With vdW-DF3-opt1, we obtain for GeSbSe (space group C2/m) (remark: doubtful: it includes the strain energy of another functional's geometry) a formation energy from the elements of -0.04 eV per atom.
Calculations on the calcium cadmium copper oxide Ca$_4$Cd$_3$CuO$_8$ (space group I4/mmm) with MACE-MPA-0 (machine-learned potential) yield a formation energy from the elements of -1.85 eV per atom.
With HSE, we obtain for a (010) slab of Ba-Zn-In compound Ba$_5$ZnIn$_2$ (space group Pbam) (t$_{film}$ = 7.1 Å) a work function of 2.16 eV.
Calculations on Cu$_2$GeO$_3$ (space group Cc) with r²SCAN yield a conduction-band effective mass of 0.70 m0.
With LDA, we obtain for RuSn2 (space group I4/mcm) a density of states within about 0.4 eV of the Fermi energy of 0.671 states/eV per atom.
Calculations on CaCo6Sb4 (space group P-6m2) with r²SCAN yield a density of states within about 0.4 eV of the Fermi energy of 0.565 states/eV per atom, a spin polarisation in the vicinity of the Fermi level of -18.80 % and a max. atomic spin moment m$_s$ of 0.982 Bohr magnetons.
Calculations on the YCuOSe (100) surface (space group P4/nmm) (t$_{film}$ = 7.7 Å) with HSE yield an EA of 2.24 eV.
Calculations on the (11-20) surface of GaAl3PSb3 (space group R3m) (6.4 Å film) with GGA-PBEsol yield a computed VBM–CBM gap of 0.00 eV.
Calculations on aluminum-site iron (Fe$_\text{Al}$) (site 3 of 3) in In$_3$Al$_3$P$_5$Sb (space group Pm) (sublattice concentration 1/6) with GGA-PBEsol yield a substitution energy E$_{sub}$ of 2.09 eV.
With GGA-PBEsol, we obtain for the calcium ruthenium rhodium silicide Ca$_2$RuRh$_3$Si$_4$ (space group P$\bar{4}$m2) a density of states within about 0.4 eV of the Fermi energy of 0.390 states/eV per atom.
With r²SCAN, we obtain for a neutral silver interstitial (Ag$_\text{i}$) in chromium silver sulfide Cr$_2$AgS$_4$ (space group I4$_1$/amd) (28-atom supercell, referenced to the pure elements) a defect formation energy of 0.72 eV.
With HISS, we obtain for the Ta-V-Mo compound Ta$_8$VMo$_3$ (space group I4mm) a computed VBM–CBM gap of 0.00 eV.
Calculations on Ca substituting for Sr (site 1 of 2) in Sr8AsP5 (space group I-4) (12.5% Ca) with HSE03 yield a density of states within about 0.4 eV of the Fermi energy of 0.757 states/eV per atom.
With PBEsol+DMFT, we obtain for a (110) slab of Fe-Co-Al compound FeCo$_4$Al$_3$ (space group P4/mmm) (t$_{film}$ = 4.0 Å) a max. long-lived d moment (PM state) of 2.418 Bohr magnetons and a largest instantaneous d-shell moment m$_{inst}$ of 2.679 Bohr magnetons.
Calculations on a (100)-oriented film of Au-Ag compound Au$_2$Ag$_3$ (slab thickness of about 10 Å) with GGA-PBEsol yield a unit-cell edge length a of 5.010 angstrom, a lattice constant b of 7.408 angstrom, a mean NN distance of 2.777 angstrom and a distance between the outermost atomic planes of 7.218 angstrom.
With HSE, we obtain for a (010) slab of vanadium sulfide V$_3$S$_4$ (space group C2/m) (t$_{film}$ = 6.4 Å) (remark: not the ground state; doubtful: it includes the strain energy of another functional's geometry) a specific surface energy of 0.45 J m⁻².